r²SCAN+rVV10 run on freestanding (111)-oriented HfO2 thin film 5 cation layers thick, cut from the ferroelectric orthorhombic Pca2_1 phase, polar along c, added F⁻/H⁺ ion pairs at 1 per 45 Å² cell, anion on the positive face and cation on the negative (remark: not checked against measurements) finished: cation interlayer relaxation Δd_1,2 vs. bulk (counted from the P+ surface) = 0.1 %, cation interlayer relaxation Δd_2,3 vs. bulk (counted from the P+ surface) = -0.1 %, cation interlayer relaxation Δd_3,4 vs. bulk (counted from the P+ surface) = 0.1 %, cation interlayer relaxation Δd_4,5 vs. bulk (counted from the P+ surface) = -0.4 %
r²SCAN+rVV10 run on a free-standing (110) film of 8 cation layers cut from monoclinic (P21/c) Hf0.5Zr0.5O2, Hf and Zr in alternate planes, bare (remark: this method missed its lab check) finished: bulk-referenced out-of-plane strain between cation planes 1 and 2 (labeled from the higher-vacuum-level side) = -16.7 %, bulk-referenced out-of-plane strain between cation planes 2 and 3 (labeled from the higher-vacuum-level side) = 7.4 %, bulk-referenced out-of-plane strain between cation planes 3 and 4 (labeled from the higher-vacuum-level side) = -5.3 %, bulk-referenced out-of-plane strain between cation planes 4 and 5 (labeled from the higher-vacuum-level side) = 3.0 %, bulk-referenced out-of-plane strain between cation planes 5 and 6 (labeled from the higher-vacuum-level side) = -5.4 %, bulk-referenced out-of-plane strain between cation planes 6 and 7 (labeled from the higher-vacuum-level side) = 7.3 %
r²SCAN+rVV10 run on freestanding (110)-oriented ZrO2 thin film 8 cation layers thick, cut from the ferroelectric orthorhombic Pca2_1 phase, unpassivated film, in-plane lattice biaxially strained by -3%, c is the polar axis (remark: this method missed its lab check; it may have no barrier to the lower form; only metastable) finished: bulk-referenced out-of-plane strain between cation planes 1 and 2 (labeled from the higher-vacuum-level side) = -3.1 %, bulk-referenced out-of-plane strain between cation planes 2 and 3 (labeled from the higher-vacuum-level side) = -1.8 %, bulk-referenced out-of-plane strain between cation planes 3 and 4 (labeled from the higher-vacuum-level side) = 6.8 %, bulk-referenced out-of-plane strain between cation planes 4 and 5 (labeled from the higher-vacuum-level side) = -0.9 %, bulk-referenced out-of-plane strain between cation planes 5 and 6 (labeled from the higher-vacuum-level side) = -1.0 %, bulk-referenced out-of-plane strain between cation planes 6 and 7 (labeled from the higher-vacuum-level side) = 6.0 %